DFT results

With r²SCAN, we obtain for the (001) surface of TiZrN [C2/m, #12] (14.8 Å film) a mean nearest-neighbour (NN) spacing of 2.126 angstrom, a vertical distance between the film's topmost and bottommost nuclei of 12.40 angstrom and a shortest interatomic contact of 2.030 angstrom.

With GGA-PBEsol, we obtain for a film, in (001) orientation, of CoCr3 (about 8 Å thick ({110} on the underlying cubic axes), with Fe for the outermost Co) (remark: doubtful) a mean nearest-neighbour (NN) spacing of 2.371 angstrom, a separation of the outermost nuclei along the surface normal of 5.965 angstrom and a shortest interatomic distance between a substituted site and the remainder of the film of 2.332 angstrom.

With GGA-PBEsol, we obtain for the (101) surface of ZnCo2Sc3 [P4/mmm, #123] (5.9 Å film) a mean nearest-neighbour (NN) spacing of 2.505 angstrom, a vertical distance between the film's topmost and bottommost nuclei of 4.795 angstrom and a shortest interatomic contact of 2.407 angstrom.

With HSE06+D3, we obtain for an isolated sheet of SbAsO3 [P2_1/c, #14] (1 layer) a mean nearest-neighbour (NN) spacing of 1.820 angstrom, a separation of the outermost nuclei along the surface normal of 4.102 angstrom, an a-axis length of 4.582 angstrom and a cell parameter along the b axis of 6.872 angstrom.